{"formula": "prereaction adduct in the vapor-phase silylation CuCl + SiH2Cl2 → Cu(SiHCl2) + HCl", "case": "singlet", "xc": "ωB97X-D3(BJ)", "hydrogen–chlorine distance for the bond that the reaction forms [angstrom]": 4.04, "Mayer bond order of the H–Cl bond formed in the reaction": 0.00}
{"formula": "reactant complex (RC) of HfCl4(g) + Si(OH)2(OSiH3)2(g) → Hf(OSi(OH)(OSiH3)2)Cl3(g) + HCl(g)", "case": "singlet; second reactant: a molecular model of a geminal silanol; surface modeled: silica", "xc": "ωB97X-D3(BJ)", "hydrogen–chlorine distance for the bond that the reaction forms [angstrom]": 2.74, "Mayer bond order of the H–Cl bond formed in the reaction": 0.00}
{"formula": "saddle point for the gas-phase MoCl4 + N2H4 → Mo(NH2NH)Cl3 + HCl protonolysis reaction", "case": "triplet path", "xc": "ωB97X-D3(BJ)", "H-Cl distance (forming bond) [angstrom]": 1.36, "Mayer bond order between the bond-forming H and Cl atoms": 0.80}
{"formula": "saddle point for the gas-phase ScCl3 + SiH4 → Sc(SiH3)Cl2 + HCl silylation reaction", "case": "singlet path", "xc": "ωB97X-D3(BJ)", "H-Cl distance (forming bond) [angstrom]": 1.36, "Mayer bond order between the bond-forming H and Cl atoms": 0.74}
{"formula": "entrance-channel complex of the gas-phase ZnCl2 + N2H4 → Zn(NH2NH)Cl + HCl protolysis", "case": "singlet", "xc": "ωB97X-D3(BJ)", "hydrogen–chlorine distance for the bond that the reaction forms [angstrom]": 2.57, "Mayer bond order of the H–Cl bond formed in the reaction": 0.05}
{"formula": "the transition state of the gas-phase reaction HfCp2Cl2 + Si(OH)(NH2)3 → Hf(OSi(NH2)3)Cp2Cl + HCl", "case": "singlet path; second reactant: a molecular model of a silanol on nitride; surface modeled: silicon nitride", "xc": "ωB97X-D3(BJ)", "H-Cl distance (forming bond) [angstrom]": 1.73, "Mayer bond order between the bond-forming H and Cl atoms": 0.36}
{"formula": "reactant complex (RC) of WCl5(g) + Si(NH2)4(g) → W(NHSi(NH2)3)Cl4(g) + HCl(g)", "case": "doublet; second reactant: a molecular model of an amino group; surface modeled: silicon nitride", "xc": "ωB97X-D3(BJ)", "hydrogen–chlorine distance for the bond that the reaction forms [angstrom]": 2.68, "Mayer bond order of the H–Cl bond formed in the reaction": 0.00}
{"formula": "the transition state of the gas-phase reaction HfCl4 + cyclo[NHSiH2NHSiH2] → Hf(cyclo[NSiH2NHSiH2])Cl3 + HCl", "case": "singlet path; second reactant: a molecular model of a silazane ring of two Si; surface modeled: silicon nitride", "xc": "ωB97X-D3(BJ)", "H-Cl distance (forming bond) [angstrom]": 1.36, "Mayer bond order between the bond-forming H and Cl atoms": 0.79}
{"formula": "the gas-phase protolysis AlCl3 + HI → AlCl2I + HCl", "xc": "ωB97X-D3(BJ)", "new H–Cl bond length in the second product [angstrom]": 1.28, "Mayer bond order of the second product's new hydrogen–chlorine bond": 0.99}
{"formula": "transition state of the gas-phase protolysis MoOCl4 + CH3CH(CH3)OH → MoO(CH3CH(CH3)O)Cl3 + HCl", "case": "singlet path", "xc": "ωB97X-D3(BJ)", "H-Cl distance (forming bond) [angstrom]": 1.51, "Mayer bond order between the bond-forming H and Cl atoms": 0.57}
{"formula": "entrance-channel complex of the gas-phase Al(CH3)2Cl + H2O2 → Al(CH3)2(OOH) + HCl protolysis", "case": "singlet", "xc": "ωB97X-D3(BJ)", "hydrogen–chlorine distance for the bond that the reaction forms [angstrom]": 2.21, "Mayer bond order of the H–Cl bond formed in the reaction": 0.11}
{"formula": "the reactant complex of the gas-phase silylation RhCl(PF3)2 + SiH2Cl2 → Rh(SiHCl2)(PF3)2 + HCl", "case": "singlet", "xc": "ωB97X-D3(BJ)", "hydrogen–chlorine distance for the bond that the reaction forms [angstrom]": 2.84, "Mayer bond order of the H–Cl bond formed in the reaction": 0.00}